Calculated properties

* CuAu<sub>2</sub>Zn<sub>6</sub> intermetallic [C2/m, no. 12]: DFT (r2SCAN) absorption cross section per unit volume of a small sphere in water from 400 to 700 nm 12 μm²/μm³, absorption cross section per unit volume of a small sphere in water from 700 to 1350 nm 2.4 μm²/μm³
* YRhBC [P4/nmm]: DFT (r2SCAN) absorption cross section per unit volume of a small sphere in water from 400 to 700 nm 21 μm²/μm³, absorption cross section per unit volume of a small sphere in water from 700 to 1350 nm 6.9 μm²/μm³
* VW<sub>2</sub>B<sub>2</sub> (vanadium tungsten boride) [P4/mbm, no. 127]: DFT (r2SCAN) absorption cross section per unit volume of a small sphere in water from 400 to 700 nm 13 μm²/μm³, absorption cross section per unit volume of a small sphere in water from 700 to 1350 nm 4.3 μm²/μm³
* Sr2CuIO6 [I4/m]: DFT (r2SCAN) absorption cross section per unit volume of a small sphere in water from 400 to 700 nm 18 μm²/μm³, absorption cross section per unit volume of a small sphere in water from 700 to 1350 nm 8.3 μm²/μm³
* HfNb<sub>3</sub> intermetallic [Immm, no. 71]: DFT (r2SCAN) absorption cross section per unit volume of a small sphere in water from 400 to 700 nm 16 μm²/μm³, absorption cross section per unit volume of a small sphere in water from 700 to 1350 nm 3.0 μm²/μm³
* PrPtGa [Pnma]: DFT (r2SCAN) absorption cross section per unit volume of a small sphere in water from 400 to 700 nm 21 μm²/μm³, absorption cross section per unit volume of a small sphere in water from 700 to 1350 nm 5.2 μm²/μm³
* MgCu2Zn10 [Fmmm]: DFT (r2SCAN) absorption cross section per unit volume of a small sphere in water from 400 to 700 nm 8.8 μm²/μm³, absorption cross section per unit volume of a small sphere in water from 700 to 1350 nm 2.0 μm²/μm³
* Ti<sub>4</sub>Ga<sub>5</sub>Al intermetallic [P4/m, no. 83]: DFT (r2SCAN) absorption cross section per unit volume of a small sphere in water from 400 to 700 nm 13 μm²/μm³, absorption cross section per unit volume of a small sphere in water from 700 to 1350 nm 5.3 μm²/μm³
* TiPt<sub>6</sub>Sb (titanium platinum antimonide) [P4/mmm, no. 123]: DFT (r2SCAN) absorption cross section per unit volume of a small sphere in water from 400 to 700 nm 8.1 μm²/μm³, absorption cross section per unit volume of a small sphere in water from 700 to 1350 nm 2.9 μm²/μm³
* MnNi<sub>3</sub> intermetallic [Cmmm, no. 65]: DFT (r2SCAN) absorption cross section per unit volume of a small sphere in water from 400 to 700 nm 16 μm²/μm³, absorption cross section per unit volume of a small sphere in water from 700 to 1350 nm 5.0 μm²/μm³
* CaNiAs<sub>2</sub> (calcium nickel arsenide) [I-4m2, no. 119]: DFT (r2SCAN) absorption cross section per unit volume of a small sphere in water from 400 to 700 nm 19 μm²/μm³, absorption cross section per unit volume of a small sphere in water from 700 to 1350 nm 12 μm²/μm³
* Sc3AlC4 [Immm]: DFT (r2SCAN) absorption cross section per unit volume of a small sphere in water from 400 to 700 nm 19 μm²/μm³, absorption cross section per unit volume of a small sphere in water from 700 to 1350 nm 7.2 μm²/μm³
* Y4InSnN2 [P-6m2]: DFT (r2SCAN) absorption cross section per unit volume of a small sphere in water from 400 to 700 nm 25 μm²/μm³, absorption cross section per unit volume of a small sphere in water from 700 to 1350 nm 5.1 μm²/μm³
* CuAuSi [F-43m]: DFT (r2SCAN) absorption cross section per unit volume of a small sphere in water from 400 to 700 nm 36 μm²/μm³, absorption cross section per unit volume of a small sphere in water from 700 to 1350 nm 0.73 μm²/μm³
* HfZn<sub>3</sub> intermetallic [Cmcm, no. 63]: DFT (r2SCAN) absorption cross section per unit volume of a small sphere in water from 400 to 700 nm 15 μm²/μm³, absorption cross section per unit volume of a small sphere in water from 700 to 1350 nm 5.4 μm²/μm³
* Ta<sub>3</sub>ReRu intermetallic [P4/mmm, no. 123]: DFT (r2SCAN) absorption cross section per unit volume of a small sphere in water from 400 to 700 nm 9.4 μm²/μm³, absorption cross section per unit volume of a small sphere in water from 700 to 1350 nm 4.0 μm²/μm³